Calculated properties

CoNiBeB (space group F-43m) by DFT-r2SCAN -> heat of formation -0.24 eV/atom
tetragonal ZnHgTlLiS4 (space group I-4, #82) by DFT-r2SCAN -> elastic shear modulus 19 GPa, Young's modulus 51 GPa
triclinic Ca4Ag4Bi4Ge4O3H3Se14Cl (space group P-1, #2) by r2SCAN+rVV10 -> elastic shear modulus 18 GPa, Young's modulus 48 GPa
2H-WS2 (space group P6_3/mmc, #194) by DFT-HSE06 -> computed Eg 1.76 eV; vs expt.: band gap = 1.35 eV (indirect)
orthorhombic AlPd2La2 (space group Immm, #71) by DFT-r2SCAN -> net magnetization 0.00 μB/atom
monoclinic Ga3NiYCa (space group Cm, #8), (10-1)-oriented surface, spin polarisation off by DFT-r2SCAN -> surface energy γ 0.80 J m⁻²
tetragonal SnZr3O8 (space group P-4m2, #115), (101)-oriented surface by DFT-r2SCAN -> surface energy γ 1.04 J m⁻²
Sr2Sc5O9 (space group C2/m), (11-1) surface by DFT-r2SCAN -> surface energy γ 1.33 J m⁻²